Calculated properties

[r2SCAN+rVV10] triclinic C₁₂H₁₂Cl₂CuN₂O₁₀ (space group P-1): depth of the other spin channel's band edge below the valence band maximum = 0.13 eV, width of the fully spin-polarized energy window above the CBM = 0.78 eV
[r2SCAN meta-GGA] tetragonal Ca₂In₈Pt (space group P4/mmm) (remark: metallic, and in good metals electrons carry most of the heat): electronic thermal conductivity LσT at 300 K (Wiedemann–Franz) = 34 W/(m·K), bulk/shear modulus ratio = 2.00, speed of sound (longitudinal) = 3.50 km/s, speed of sound (transverse waves) = 1.92 km/s, mean acoustic wave velocity = 2.14 km/s, θD = 220 K, minimum lattice thermal conductivity κ_min = 0.49 W/(m·K)
[r2SCAN+U+rVV10] hexagonal Cr₂Cs₃I₉ (space group P6₃/mmc): net magnetization = 0.0 μ_B/atom
[r2SCAN meta-GGA] monoclinic B₂CuO₆Pb₂ (space group P2₁/c): effective density of states in the valence band at 300 K = 2.5e+20 cm⁻³, energy separation to the next valence band of the same spin = 0.00 eV, energy offset to the valence-band maximum of the other spin channel = 0.34 eV
[r2SCAN+rVV10] Cs2TaCl6 (space group Fm-3m): heat of formation = -2.0 eV atom⁻¹ [observed: formation enthalpy -1711 kJ/mol (single crystal, 298 K)]
[r2SCAN+rVV10] InIBr (space group C2): average partial charge on indium by Bader partitioning = 1.01 e, average partial charge on iodine by Bader partitioning = -0.43 e, average partial charge on bromine by Bader partitioning = -0.58 e
[r2SCAN meta-GGA] YCuZn4 (space group Pmma): DOS(EF) = 0.40 per eV per atom
[r2SCAN+rVV10 shifted to the HSE06 gap] C13H21BrMgO (space group P-1): refractive index in the long-wavelength limit = 1.67, high-frequency relative permittivity = 2.79, 589 nm refractive index = 1.70, zero-frequency electronic birefringence Δn(0) = 0.168, birefringence (λ = 589 nm) = 0.191, Abbe no. = 31